Calculated properties

| Formula | Space group | Case | Method | Remark | Isotropic part of the ⁹³Nb hyperfine tensor [MHz] |
|---|---|---|---|---|---|
| monoclinic ZrO2 | P21/c | Nb on Zr's site next to Sr on Zr's site, charge -2, spin 1/2, about C1 symmetry, nucleus: Nb with 7 O at 1.94 to 2.29 Å, part of the defect and with the most spin | HSE06 | transition-metal guests' couplings missed their lab check; much of the isotropic part may be the PAW potential's error; the PAW potential put a test molecule's isotropic part far off; the orbital term is left out, and may be large | -257 |